Calculated properties

At the r2SCAN meta-GGA level, an O atom (bonded to 2 Ga and 2 Zn; 3.40 Å from the defect) at an O vacancy with one H 2.3 Å away (charge -1; as H on metal; the missing O was bonded to 2 Ga and 1 Zn; the metals nearest to the vacant site are Zn at 1.2 Å, Ga at 1.7 Å, Ga at 2.5 Å, Ga at 3.0 Å and Ga at 3.1 Å) in amorphous ternary oxide containing gallium and zinc in a mole ratio of 2 to 1 (remark: not checked against measurements; a learned potential made the glass; metals trap two of the electrons; without the cell's charged background, about 0.2 eV higher per unit of positive charge; with the core hole its sign may differ) shows an initial-state O 1s binding-energy shift (relative to its element's mean in the defect-free film) of 0.01 eV and an initial-state O 1s binding-energy shift (relative to the same atom without the defect) of 0.08 eV.
At the LAK on r2SCAN geometries level, an O atom (bonded to 2 In and 2 Zn; 2.86 Å from the defect) at an O vacancy holding two H (charge +2; as one H on metal and a hydroxyl; the missing O was bonded to 4 Zn; nearest metals Zn at 1.9 Å, Zn at 1.9 Å, Zn at 2.0 Å, Zn at 2.0 Å and Ga at 3.6 Å) in amorphous In-Ga-Zn-O (In:Ga:Zn = 5:1:6) (remark: such values missed their lab check; a learned potential made the glass; the sign means little, as η is near 1) shows a quadrupole coupling C_Q of ¹⁷O of 4.11 MHz.
According to ωB97M-V//ωB97X-D3(BJ) (ωB97X-V for some structures), the pre-reaction complex of the gas-phase ligand exchange WHBr4 + BH3 → WH2Br3 + BH2Br (spin-1/2 state) (remark: not checked against measurements; strong spin-orbit coupling is left out) has an enthalpy at 298 K relative to the separated reactants of -93.7 kJ/mol.
At the r2SCAN meta-GGA level, the Fe_Ga–Al_Ga center in alpha-GaN (total magnetic moment 5 μB for q = 0 and 4 μB for q = -1) (remark: one charge would lose its carrier to a band; such values missed their lab check) shows a relaxation energy (charge 0, from the geometry of charge -1) of 0.47 eV, a Huang Rhys factor (charge 0, from the geometry of charge -1) of 6.9, an effective phonon energy (charge 0, along the 0/-1 configuration coordinate) of 62 meV, a relaxation energy (charge -1, from the geometry of charge 0) of 0.44 eV, a Huang Rhys factor (charge -1, from the geometry of charge 0) of 6.7 and an effective phonon energy (charge -1, along the 0/-1 configuration coordinate) of 58 meV.
At the LAK with a full core hole on r2SCAN geometries level, an O atom (of a hydroxyl; neighbours Zn at 2.01 Å (which has 4 O), Zn at 2.03 Å (4 O), Zn at 2.07 Å (4 O); H at 0.968 Å; 0.97 Å from the defect) at interstitial H (charge +1; as a hydroxyl; nearest metals Zn at 2.3 Å, Zn at 2.5 Å, Zn at 2.5 Å, Zn at 2.6 Å and Zn at 2.7 Å) in amorphous Ga-Zn oxide (Ga:Zn = 1:5) (1 eV broadening, energy scale calibrated to ZnO's measured peak) (remark: not checked against measurements; a learned potential made the glass) shows a peak cross-section of the O K-edge absorption (1st of 2 peaks) of 1.29 Mb and a peak cross-section of the O K-edge absorption (2nd of 2 peaks) of 1.16 Mb.
At the BEEF-vdW on rescaled rev-vdW-DF2 geometries level, outward migration of nitrogen at the Si/Ti-terminated (210) surface of TiSi (axes b < c < a, the most weakly bound atom of an adsorbed layer of 5.1 N atoms/nm² (5 per cell), with the others left on the surface, from its most stable site up to 2.15 Å deep to that on the surface) (remark: not checked against measurements) shows an overall barrier (without zero-point energy) of 0.76 eV.
At the HSE06 hybrid DFT level, Cr adatom on freestanding monolayer 1T-SnS2 (remark: at one charge the adatom has sunk in, nearly as a split interstitial; such values missed their lab check) shows a transition level above valence band (+2/+1) of 0.53 eV, a transition level below conduction band (+2/+1) of 1.99 eV and a transition level relative to the vacuum level (+2/+1) of -6.91 eV.
At the transition-state theory with Eckart tunneling on ωB97M-V//ωB97X-D3(BJ) level, the gas-phase protolysis WO(CH3O)2Cl2 + CH3OH → WO(CH3O)3Cl + HCl (remark: this method missed its lab check on rates; overstated, as the saddle lies below the reactants) shows a log10 of the rate constant in cm³ molecule⁻¹ s⁻¹ (100 °C, high-pressure limit) of -13.6, a log10 of the rate constant in cm³ molecule⁻¹ s⁻¹ (200 °C, high-pressure limit) of -13.7, a log10 of the rate constant in cm³ molecule⁻¹ s⁻¹ (300 °C, high-pressure limit) of -13.8 and a log10 of the rate constant in cm³ molecule⁻¹ s⁻¹ (400 °C, high-pressure limit) of -13.9.